Calculated properties

Crystal  Space group  Case  Functional  Remark  Ba 3d binding energy minus that of barium substituting for hafnium in charge state -2 [eV]
monoclinic HfO2  #14  W-for-Hf substitution adjacent to a Ba-for-Hf substitution (W_{Hf}–Ba_{Hf}), charge 0, atom: Ba with 8 O at 2.37 to 3.26 Å, part of the defect  HSE06 ΔSCF on r²SCAN geometries  such values missed their lab check, which had only other elements  0.69